Relaxed structures from a DFT study of the aqueous cleavage of the Si-Si bond of SiH(OH)-SiH2 in the ring SiH(OH)(SiH2)4 (a cluster model of amorphous silicon) by OH⁻; 3 further explicit waters

They can include metastable forms and fragments. Learned potentials proposed many of the starting structures.

The reactants' complex (17 H, 5 O and 5 Si atoms, charge -1, singlet), relaxed in B3LYP-D4 in a continuum of water:
27
pbc="F F F"
O -1.06 0.759 0.243
Si -1.69 -0.718 0.067
Si -0.653 -2.273 1.52
Si 1.53 -2.401 0.64
Si 1.283 -1.966 -1.675
Si -1.034 -1.682 -1.993
O 0.795 1.353 2.019
O 0.264 2.037 -1.641
O -2.013 3.181 0.861
O 0.923 3.74 0.518
H 0.098 1.06 1.355
H -3.18 -0.757 0.225
H -1.281 -3.622 1.395
H -0.649 -1.909 2.965
H 2.195 -3.711 0.887
H 2.388 -1.343 1.248
H 1.995 -0.698 -2.009
H 1.878 -3.046 -2.51
H -1.336 -0.88 -3.213
H -1.647 -3.032 -2.176
H 1.56 0.785 1.849
H -0.24 1.492 -0.96
H 1.024 1.49 -1.889
H -1.765 2.242 0.64
H -1.151 3.635 0.816
H 0.771 3.272 -0.334
H 0.993 2.992 1.153

The products' complex (17 H, 5 O and 5 Si atoms, charge -1, singlet), relaxed in B3LYP-D4 in a continuum of water:
27
pbc="F F F"
O 0.349 1.481 -0.989
Si -0.258 0.557 -2.145
Si -1.406 -1.281 -1.193
Si -0.202 -2.192 0.605
Si -0.1 -0.643 2.37
Si -2.144 0.495 2.556
O -0.829 3.64 -0.068
O 0.88 -0.06 -3.201
O 3.008 -1.185 -1.858
O 2.758 0.922 -0.167
H -2.376 1.341 1.356
H -1.186 1.293 -3.061
H -2.722 -0.867 -0.618
H -1.707 -2.369 -2.173
H -0.873 -3.416 1.132
H 1.175 -2.591 0.196
H 0.986 0.35 2.151
H 0.185 -1.338 3.658
H -2.171 1.372 3.758
H -3.264 -0.477 2.664
H -0.398 2.802 -0.424
H -1.57 3.323 0.468
H 1.64 -0.534 -2.781
H 2.727 -1.99 -1.398
H 2.995 -0.475 -1.162
H 2.692 0.688 0.771
H 1.81 1.155 -0.447

An intermediate (17 H, 5 O and 5 Si atoms, charge -1, singlet), relaxed in B3LYP-D4 in a continuum of water:
27
pbc="F F F"
O -0.366 -1.589 1.396
Si -1.851 -0.993 0.959
Si -2.027 1.33 1.305
Si -0.634 2.71 0.005
Si 1.521 2.646 0.93
Si 2.204 0.385 0.955
O -2.246 -1.397 -0.59
O -0.752 -0.469 -2.609
O 0.691 -3.589 -0.22
O 1.606 -1.704 -2.024
H 0.449 -0.982 1.324
H -2.839 -1.726 1.79
H -3.462 1.676 1.072
H -1.754 1.619 2.744
H -0.639 2.212 -1.403
H -1.243 4.073 -0.045
H 2.348 3.693 0.243
H 1.324 3.173 2.319
H 2.72 0.353 -0.484
H 3.554 0.545 1.637
H -0.611 0.483 -2.487
H -1.708 -1.021 -1.341
H 0.133 -0.885 -2.433
H -0.037 -4.109 -0.594
H 0.258 -2.957 0.4
H 1.307 -2.418 -1.408
H 2.054 -1.059 -1.444

An intermediate (17 H, 5 O and 5 Si atoms, charge -1, singlet), relaxed in B3LYP-D4 in a continuum of water:
27
pbc="F F F"
O -0.278 2.123 1.582
Si 0.02 1.041 0.272
Si -0.526 1.55 -1.965
Si 0.859 0.092 -3.202
Si 2.49 -0.738 -1.72
Si 1.374 -0.883 0.35
O -1.511 0.163 0.703
O -1.561 -1.448 2.872
O -2.131 -1.817 -1.07
O -0.437 0.857 4.072
H 0.401 2.811 1.635
H 1.397 1.783 -0.031
H -0.161 2.957 -2.313
H -1.935 1.364 -2.435
H 1.45 0.689 -4.436
H 0.038 -1.073 -3.645
H 3.646 0.2 -1.645
H 3.033 -2.043 -2.199
H 0.758 -2.243 0.473
H 2.381 -0.791 1.451
H -2.281 0.742 0.823
H -0.946 -2.179 2.715
H -1.537 -0.905 2.039
H -1.91 -1.098 -0.425
H -1.456 -2.494 -0.92
H -0.378 1.352 3.223
H -0.798 -0.012 3.796
